Computed values

Task: estimate the ωB97M-V/SMD//B3LYP-D4 result for the aqueous cleavage of the Si-B bond of SiH2(OH)-BH3⁻ (a cluster model of boron-doped silicon) by water (helped by NH3) (reactants plus 3 explicit H2O, etchant conc. 1 M, direct non-adduct route) (remark: this method missed its lab check).
Answer: ΔE_elec of the reactant complex vs. separated reactants -34.4 kJ mol⁻¹, electronic energy of the first transition state relative to the separated reactants (2 H transfers) 97.8 kJ/mol, ΔE_elec(IM), bond not yet cleaved, referenced to separated reactants -0.4 kJ mol⁻¹, electronic energy of the second transition state relative to the separated reactants (Si-O forms, Si-B breaks and 2 H transfers) 3.5 kJ/mol and electronic energy of the exit-channel complex relative to the separated-reactant asymptote -129.4 kJ mol⁻¹

Q: What does ωB97M-V//ωB97X-D3(BJ) give for the gas-phase dissociative ionization e⁻ + Ti(NMe2)3 → Ti(NMe2)2 + NMe2⁺ (rearranged) + 2 e⁻ (remark: not checked against measurements)?
A: The thermodynamic energy threshold E_thr at 0 K is 9.32 eV.

Q: What does r²SCAN give for an O atom (bonded to 1 In and 2 Ga at 1.83 to 2.20 Å) in amorphous In-Ga mixed oxide with a molar In-to-Ga ratio of 1:2 (pristine, quenched model 7) (remark: such values missed their lab check; a learned potential made the glass)?
A: The ¹⁷O C_Q is 5.40 MHz and the asymmetry ηQ of the quadrupole coupling tensor is 0.42.

Q: What does r²SCAN give for a Mn(i) center in FeSi-type RuSi [P2_13]?
A: The Bader charge of the Mn atom in charge state +3 is -0.74 e and the Bader charge of the Mn atom in charge state -1 is -0.68 e.

Task: estimate the r²SCAN result for the C(N)-N(O) complex in sinoite (Si2N2O) (charge +2, C1 symmetry, local vibrational mode: the highest of 2, mainly a stretch of N-C).
Answer: fraction of the mode's kinetic energy localized on the defect's C atom 0.56, fraction of the mode's kinetic energy localized on the defect's N atom 0.42 and fractional contribution to the mode kinetic energy from a Si neighbour 1.77 Å away from the N of the defect 0.02

Task: estimate the HSE06 result for an In vacancy near the interface of Al2O3 on In-terminated InP(001) (0.2 Å into the InP from interface 1, the upper cation-terminated (001) face of InP against Al2O3, at a site bonded to 3 O + 2 P) (remark: one site in one model).
Answer: net spin polarization N↑ − N↓ in charge state -3 0.00 μ_B and R_min(O-O) across the vacancy (charge -3) 2.93 Å

Q: What does r2SCAN+rVV10 give for the ligand transfer F* + SiCl4 → Cl* + SiFCl3, which hands Cl to a top Sc atom (originally bonded to 5 F) on 5-fold site on the ScF3(100) surface (surface area of 1.62 nm² per cell) (remark: this method missed its lab check on barriers)?
A: The Ea from the adsorbed state is 0.30 eV, the ΔETS (relative to the separated reactants) is -0.37 eV and the activation energy of the reverse reaction, measured from the adsorbed products is 0.49 eV.

Task: estimate the HSE06 on r2SCAN geometries result for a Ga atom (bonded to 4 O at 1.83 to 1.86 Å) (the highest in coupling of 3 such) in amorphous In-Ga mixed oxide with a molar In-to-Ga ratio of 1:5 (pristine, quenched model 3) (remark: such values missed their lab check; a learned potential made the glass).
Answer: ⁷¹Ga C_Q 14.2 MHz